r2SCAN+SOC run on Hf3MoC4 [P-1], Si(C) (next to 5 Hf and 1 Mo), 1-in-16 replacement finished: density of states within about 0.4 eV of the Fermi level = 0.328 states/eV per atom